Computed values

## ZnNaAs (P4/nmm), -0.75% isotropic strain within the (001) plane
PET-MAD-S 1.6+D3(BJ) (machine-learned potential) results
V/N: 19.2 Å³/atom